Simulation summary

When GaAgSeS [Cc] is calculated with r2SCAN meta-GGA, the Vzz(Se) is -19.4 ×10²¹ V/m², the asymmetry parameter η of the Se EFG tensor is 0.77, the Vzz(S) is -7.98 ×10²¹ V/m², the asymmetry parameter η of the S EFG tensor is 0.89, the S quadrupolar coupling magnitude is 13.4 MHz and the highest S NQR frequency is 7.52 MHz.